First-principles data

compound & case & theory & remark & shortest Ga–X distance (X = any atom) [Å] \\
\hline
an extra Ga atom in amorphous La2Si2O7 & charge 0, mean over cells' lowest sites & r²SCAN & this method missed its lab check; a learned potential made the glass & 1.99 \\